PBEsol run on Zr5NO2 (space group C2/c), (100) surface, 10.1 Å film finished: density of states within about 0.2 eV of the Fermi level = 0.848 states/eV per atom